Task: estimate the CCSD(T)//PBE0-D3(BJ) result for the gas-phase reaction SiF2(OH)2 → SiF2(OH) + OH (remark: not checked against measurements).
Answer: reaction enthalpy for bond cleavage at 298 K 581.2 kJ/mol

Q: What does CCSD(T)//PBE0-D3(BJ) give for the gas-phase reaction HfEt(OMe)3 → Hf(OMe)3 + Et (remark: not checked against measurements)?
A: The reaction enthalpy for bond cleavage at 298 K is 296.6 kJ/mol.

Task: estimate the ωB97M-V//PBE0-D3(BJ) result for the gas-phase reaction ReCp(CO)2(N2) → ReCp(CO)(N2) + CO (remark: not checked against measurements; a ground state's spin is unsure).
Answer: reaction enthalpy for bond cleavage at 298 K 271.7 kJ/mol, reaction Gibbs energy, Δ_rG, at T = 298 K and p = 1 bar 223 kJ/mol, reaction Gibbs energy, Δ_rG, at T = 500 K and p = 1 bar 189 kJ/mol and reaction Gibbs energy, Δ_rG, at T = 700 K and p = 1 bar 156 kJ/mol

Q: What does ωB97M(2)//PBE0-D3(BJ) give for the gas-phase reaction Zr(NEtMe)(OMe)3 → Zr(OMe)3 + NEtMe (remark: not checked against measurements)?
A: The reaction enthalpy for bond cleavage at 298 K is 356.6 kJ/mol.

Q: What does CCSD(T)//PBE0-D3(BJ) give for the gas-phase reaction ZrCl3(SMe) → ZrCl3 + SMe (remark: not checked against measurements)?
A: The reaction enthalpy for bond cleavage at 298 K is 345.8 kJ/mol.

Task: estimate the ωB97M-V//PBE0-D3(BJ) result for the gas-phase reaction ZnCl(StBu) → ZnCl + StBu (remark: not checked against measurements).
Answer: reaction enthalpy for bond cleavage at 298 K 330.2 kJ/mol, reaction Gibbs energy, Δ_rG, at T = 298 K and p = 1 bar 283 kJ/mol, reaction Gibbs energy, Δ_rG, at T = 500 K and p = 1 bar 248 kJ/mol and reaction Gibbs energy, Δ_rG, at T = 700 K and p = 1 bar 214 kJ/mol

Task: estimate the r2SCAN-D4//PBE0-D3(BJ) result for the gas-phase reaction V(NH2)4 → V(NH2)3 + NH2 (remark: not checked against measurements).
Answer: reaction enthalpy for bond cleavage at 298 K 333.9 kJ/mol

Task: estimate the CCSD(T)//PBE0-D3(BJ) result for the gas-phase reaction Ti(NMe2)3(OSiH3) → Ti(NMe2)2(OSiH3) + NMe2 (remark: not checked against measurements).
Answer: reaction enthalpy for bond cleavage at 298 K 344.5 kJ/mol